{"formula": "Bi₅As₃Se₁₂", "sg": "Pm", "xc": "HSE06", "theoretical density [g cm⁻³]": 6.143, "mean distance to the closest neighbouring atom [angstrom]": 2.600, "unit-cell edge length a [angstrom]": 11.40, "unit-cell parameter b [angstrom]": 3.961, "unit cell dimension c [angstrom]": 13.28, "lattice angle β of the conventional cell [deg]": 90.20}
{"formula": "Au₁₀ZnAgSb₂", "sg": "I4/mmm", "xc": "r²SCAN", "theoretical density [g cm⁻³]": 14.52, "mean distance to the closest neighbouring atom [angstrom]": 2.877, "unit-cell edge length a [angstrom]": 5.798, "unit cell dimension c [angstrom]": 16.23, "mean bond length at the Ag site for 12-fold coordination [angstrom]": 2.907, "mean bond length at the Zn site for 12-fold coordination [angstrom]": 2.887}